DFT results

Q: What does HSE06 hybrid DFT give for Ti on In's site in zinc-blende InAs (F-43m) (charge +1)?
A: The distance between Ti and its 4 nearest As neighbours is 2.50 Å and the Ti–As stretching force constant for the 4 nearest As neighbors is 6.0 eV/Å².